When Rh substituting for Co (11-fold site) in Co3Zn2Ge2 in R-3m (1 in 12) is calculated with r²SCAN+rVV10, the N(E) within ~0.4 eV of EF is 0.614 states/eV per atom.